* indium telluride (In2Te5) in Cmc21, ultrathin sheet, 2 monolayers: r2SCAN+D3(BJ) mean distance to the nearest neighbour 2.813 Å, height between the outermost atoms 11.03 Å, mean spacing of the layers 6.862 Å
* WMoO6 in Pmc21: r2SCAN+rVV10 mean electron effective mass 0.79 electron masses
* AgNO2 in Imm2, ultrathin sheet, 3 monolayers: LAK theoretical smallest direct gap 1.460 eV
* scandium lutetium aluminum oxide (ScLuAl2O6) in P-3m1, N_O center (site 1 of 3), on 1 of 18 sublattice sites: r2SCAN+rVV10 net spin moment of the cell 1 μB, largest spin moment on one atom 0.483 μB
* Fe, (0001)-oriented slab, ~10 Å thick: LDA (remark: doubtful) density of states within about 0.2 eV of the Fermi level 1.657 states/eV per atom
* magnesium selenide (MgSe), (11-20)-oriented slab, about 8 Å thick, with tellurium in place of the outermost selenium: r2SCAN mean distance to the nearest neighbour 2.597 Å, height between the outermost atoms 7.268 Å, distance from a replaced site to the nearest atom of the rest of the film 2.708 Å
* TlBS3 in P21/c, (010) slab, film thickness 17.6 Å: LDA theoretical smallest direct gap 1.861 eV
* strontium ruthenium oxide (SrRuO3) in Pnma, (100) slab, film thickness 11.0 Å: PBE (remark: doubtful: it includes the strain energy of another functional's geometry) surface energy 1.08 J/m²
* anti-litharge CuI, ultrathin sheet, 1-layer-thick film: PBE+D3(BJ) mean electron effective mass 0.35 electron masses
* Al2SbBi in R3m, Te_Sb center, on 1 of 7 sublattice sites: LDA lattice constant a 4.395 Å, lattice constant c 21.50 Å, mean distance from the doped site to its 4 nearest neighbours 2.754 Å, change in volume per atom 1.105 %
* B12AsP in R3m: PET-OMat-S (machine-learned potential) shear modulus (Hill average) 163.6 GPa, Young's modulus (Hill average) 378.6 GPa, highest zone-centre vibration of the computed cell 1013 cm⁻¹, energy of mixing from B6P and B6As in the R-3m structure 4.378 meV/atom, Poisson's ratio (Hill average) 0.157, longitudinal speed of sound in a polycrystal 11.40 km/s
* calcium carbide (CaC2) in I4/mmm, (001) slab, film thickness 9.5 Å: r2SCAN electron affinity 4.19 eV
* ordered Hf0.5Zr0.5SiO4 in I-4m2: PBE (remark: doubtful: it includes the strain energy of another functional's geometry) energy of mixing from HfSiO4 and ZrSiO4 in the I41/amd structure 0.007 meV/atom
* ordered NiGe0.5Si0.5 in P21/m, (010) slab, film thickness 5.1 Å: PBEsol mean distance to the nearest neighbour 2.264 Å, distance between the film's outermost nuclei 3.491 Å, shortest distance between two atoms 2.235 Å
* Ge2ScSbTe5 in Cm, (010) surface, 8.9 Å film: PBE ionization potential 4.60 eV
* cesium platinum carbide (Cs2PtC2) in P-3m1, neutral V_C center, cell size N_atoms = 30: r2SCAN mean outward shift of the defect site's first shell of neighbours -0.210 Å, largest shift of a host atom 0.229 Å